Simulation summary

Task: estimate the DFT-HSE06 result for extra H atom at an interstitial site near the amorphous Al2O3/amorphous SiO2 interface (amorphous Al2O3 layer, 1.5 Å away from interface 1, bonded to 1 oxygen when the charge is +1 and to 2 aluminum when it is -1) (remark: one site in one model; a metastable level; the H stays a proton, with its electrons on the stack's own atoms; its depth differs with its charge; this method missed its lab check; includes rebonding).
Answer: vertical charge transition level above the VBM of amorphous Al2O3 (charge -1 → 0) 0.02 eV, relaxation energy after the vertical transition from charge -1 to 0 2.22 eV and ΔQ between the relaxed geometries of charge states 0 and -1 12.0 amu^½ Å